MnRuIrSn [F-43m, cubic] by r²SCAN -> mean Bader basin volume (Mn) 10.2 Å³, mean Bader basin volume (Ru) 16.9 Å³, mean Bader basin volume (Ir) 19.8 Å³, mean Bader basin volume (Sn) 14.2 Å³
MnCo5Ge3 [P63/mcm] by r²SCAN -> mean Bader basin volume (Mn) 10.2 Å³, mean Bader basin volume (Co) 11.2 Å³, mean Bader basin volume (Ge) 13.5 Å³